hexagonal intermetallic AgIn<sub>2</sub> [P6/mmm] / LAK (remark: doubtful: it includes the strain energy of another functional's geometry) / formation energy 0.1 eV per atom
monoclinic sodium iridium manganese oxide (Na<sub>3</sub>IrMn<sub>2</sub>O<sub>6</sub>) [C2/m] / PBE+U / formation energy -1.8 eV per atom
hexagonal sodium gold arsenide (NaAuAs) [P6<sub>3</sub>/mmc] / WC (remark: doubtful: it includes the strain energy of another functional's geometry) / formation energy -0.3 eV per atom
cubic cesium lithium tantalum oxide (CsLiTa<sub>2</sub>O<sub>6</sub>) [Fm-3m] / PBE / formation energy -2.5 eV per atom
triclinic GeSiS<sub>2</sub>Se<sub>2</sub> [P1], P1 site ordering, fraction of unlike pairs = 58% / LDA / formation energy -0.4 eV per atom
HfCoSn [P-62c] / PBE / formation energy -0.4 eV per atom
monoclinic bismuth selenide (BiSe) [P2<sub>1</sub>/c] / LDA (remark: doubtful: it includes the strain energy of another functional's geometry) / formation energy -0.2 eV per atom [experiment: BiSe (P-3m1): formation enthalpy -0.249 eV/atom (298.15 K, direct synthesis calorimetry)]
orthorhombic SnGeSe<sub>2</sub> [Pmn2<sub>1</sub>] / LDA (remark: doubtful: it includes the strain energy of another functional's geometry) / formation energy -0.3 eV per atom
trigonal Ti<sub>4</sub>S<sub>2</sub>Se<sub>3</sub>Te<sub>3</sub> [P3m1] / r²SCAN+rVV10 / formation energy -1.1 eV per atom
monoclinic NbMo<sub>3</sub>S<sub>6</sub>Se<sub>2</sub> [Pm] / PBE+D3(BJ) / formation energy -1.0 eV per atom
orthorhombic gallium aluminum phosphide (GaAl<sub>2</sub>P<sub>3</sub>) [Imm2] / PBEsol / formation energy -0.5 eV per atom
orthorhombic ZnSnCSe [I2<sub>1</sub>2<sub>1</sub>2<sub>1</sub>] / PBE / formation energy 0.3 eV per atom